Simulation summary

Within CHGNet 0.3.0 (machine-learned potential), Ca2Co4B4ON (Cmmm, #65) (+2.4% uniaxial strain along [100]) is found to have a lowest optical phonon at the zone centre (negative if imaginary) of -164.6 cm⁻¹.
Within r2SCAN+rVV10, Sc3AlO (P63/mmc) is found to have a volume of 17.0 Å³ per atom.
NaLaTe2 (P-3m1, #164) was studied in PET-OMat-S (machine-learned potential) (remark: without LO-TO splitting), where its highest zone-center phonon frequency equals 169 cm⁻¹.
Hf2LiGa (Fm-3m, #225) was studied in DFT-HSE06, where its density of states within about 0.2 eV of the Fermi level equals 0.408 states/eV per atom and its mean Fermi velocity equals 4.230 10⁵ m/s.